With r2SCAN's bands and phonons, by Fröhlich's formula, we obtain for RbLiO2 (C2/m) a Fröhlich parameter max(αe, αh) with r²SCAN phonons of 9.9.